Calculated properties

crystal & space group & system & theory & proportion of heat-carrying phonon scattering caused by 4-phonon interactions at 300 K (Peierls-Boltzmann equation, r2SCAN with a Hubbard U correction, one element assigned a different mass) [%] & phonon mean free path at 50% cumulative lattice thermal conductivity at 300 K (BTE, r2SCAN+U, one element's mass changed) [nm] & a-axis lattice thermal conductivity at 300 K (BTE, r2SCAN+U, atomic mass of one element modified) [W/mK] & r2SCAN+U phonon thermal conductivity in the b direction at 300 K from the Boltzmann transport equation with one element's atomic mass changed [W/mK] & κ$_{ph}$ ∥ c (300 K, phonon BTE, r2SCAN+U, mass of one atomic species changed) [W/mK] \\
\hline
Mg$_{30}$ZnSnO$_{32}$ & P4/mmm & temperature: 300, mass of: Zn, mass: 24.3 & Boltzmann equation in r²SCAN+U, with Zn's mass set to 24.3 & 4.3 & 65.0 & 10.07 & 10.07 & 10.88 \\